Computed values

According to SevenNet-l3i5 (machine-learned potential), ordered LiTa₀.₅Nb₀.₅O₃ (R3̄, no. 148) has a softest optical mode frequency at q = 0 (negative if unstable) of -99.74 cm⁻¹.
At the SevenNet-l3i5 (machine-learned potential) level, BaSrSnTiO₆ (Pmm2, no. 25) shows a softest optical mode frequency at q = 0 (negative if unstable) of 72.24 cm⁻¹.
At the PET-OMat-S (machine-learned potential) level, gamma-MoC (P-6m2) shows a softest optical mode frequency at q = 0 (negative if unstable) of 547.0 cm⁻¹.
According to DFT-PBE, InGaAlN₃ (Imm2, no. 44) has a softest optical mode frequency at q = 0 (negative if unstable) of 132.0 cm⁻¹.
According to DFT-r2SCAN, LiPdGa2 (Fm-3m) (+2.4% biaxial strain in the (001) plane) has a softest optical mode frequency at q = 0 (negative if unstable) of 136.1 cm⁻¹.
According to optB88-vdW, WMoSe4 (P-6m2) has a softest optical mode frequency at q = 0 (negative if unstable) of 20.38 cm⁻¹.
According to DFT-PBEsol, ordered Hg₀.₅Zn₀.₅Te (P4̄m2, no. 115) (uniaxially strained by -0.75% along [110]) has a softest optical mode frequency at q = 0 (negative if unstable) of 31.12 cm⁻¹.
At the DFT-PBE level, an atomically thin sheet of In₂STe₂ shows a softest optical mode frequency at q = 0 (negative if unstable) of -32.97 cm⁻¹.
According to DFT-PBE, GaNbO4 (Cmmm) (+1% biaxial strain in the (001) plane) has a softest optical mode frequency at q = 0 (negative if unstable) of -56.27 cm⁻¹ and a mean high-frequency relative permittivity of 5.662.
At the PET-OMAD-S+D3(BJ) (machine-learned potential) level, monoclinic Ag₂CO₃ ((100) biaxial strain, ε∥ = +4.5%, ε⊥ = 0) shows a softest optical mode frequency at q = 0 (negative if unstable) of 10.91 cm⁻¹.
According to MACE-MPA-0 (machine-learned potential), Ga2Al3N4As (Imm2) has a softest optical mode frequency at q = 0 (negative if unstable) of 87.09 cm⁻¹.
According to DFT-PBEsol, BaB6 (Pm-3m) has a softest optical mode frequency at q = 0 (negative if unstable) of 186.5 cm⁻¹.